Simulation summary

PBEsol gives the band of the antisymmetric Al-C stretch of CH3 bonded to two Al (mixed with the symmetric Al-C stretch of CH3 bonded to Al; one mode per cell) at the reacting site after the step O-SiMe3* + Al2Me6 → O-Al2Me5* + SiMe4 (earlier: SiMe3(NMe2) binds at O-H and loses NMe2 as HNMe2) on α-cristobalite SiO2(101) with a single-silanol density of 4.9 nm⁻² (1.6 nm² cell) (remark: not checked against measurements; the product may have lower forms; rough, from few k-points) an infrared band strength per cell, summed over the two in-plane axes of 310 km/mol.